Task: estimate the r²SCAN result for Nd2Os2Ga (Immm).
Answer: heat of formation -0.29 eV per atom

Q: What does r2SCAN+rVV10 give for ZnSe2 (P-421m)?
A: The heat of formation is -0.45 eV per atom.

Q: What does r²SCAN give for Ni2HfSi (Pnma)?
A: The heat of formation is -0.77 eV per atom.

Task: estimate the HSE06 result for Ga2SiTe (I-42d).
Answer: heat of formation -0.21 eV per atom

Task: estimate the r2SCAN+rVV10 result for SrPb3S4 (R-3m).
Answer: heat of formation -1.12 eV per atom

Q: What does r²SCAN give for MnP-type MoAs (Pnma)?
A: The heat of formation is -0.27 eV per atom.

Task: estimate the r²SCAN result for CaLa3Pt2 (Pmc21).
Answer: heat of formation -0.87 eV per atom

Task: estimate the r2SCAN+rVV10 result for CaSbS2Br (C2/m).
Answer: heat of formation -1.34 eV per atom

Task: estimate the r2SCAN+rVV10 result for Fe3CoGa (R-3m).
Answer: heat of formation -0.14 eV per atom

Q: What does r²SCAN give for Gd4Te7 (P-4m2)?
A: The heat of formation is -1.47 eV per atom.

Task: estimate the r²SCAN result for GdZnGe (P63/mmc).
Answer: heat of formation -0.75 eV per atom

Q: What does r²SCAN give for BaInPb (P63/mmc)?
A: The heat of formation is -0.67 eV per atom.

Task: estimate the r2SCAN+U+rVV10 result for Na3MoO4 (Pmn21).
Answer: heat of formation -1.94 eV per atom

Task: estimate the r²SCAN result for Ca3FeO6 (R-3).
Answer: heat of formation -2.34 eV per atom

Q: What does r²SCAN give for Zr9Mo4O3 (P63/mmc)?
A: The heat of formation is -1.18 eV per atom.

Task: estimate the r²SCAN result for Heusler Ni2NbSn.
Answer: heat of formation -0.20 eV per atom